Simulation summary

crystal, space group, system, functional, remark, result
Au2Sb, P63/mmc, "(0001) surface, 4.3 Å film", HSE06, doubtful: it includes the strain energy of another functional's geometry, surface energy 1.06 J/m2
BaNiSi, P4/nmm, -, WC, doubtful: it includes the strain energy of another functional's geometry, E_f -0.51 eV/atom
Al3CuPt4, Fmmm, "(100) facet, 9.9 Å thin film", HSE06, -, computed energy band gap 0.00 eV
SrLa2ZrO6, R3, -, MS1, -, computed widest band gap in the vicinity of the Fermi level 4.797 eV; computed HOMO-LUMO gap 4.797 eV